Crystal, Symmetry, Theory, Calculated E_gap [eV]
Np3GdK4O12, C2/m, r2SCAN+U, 1.65
CoCrP2, Pmn21, HSE06, 0.00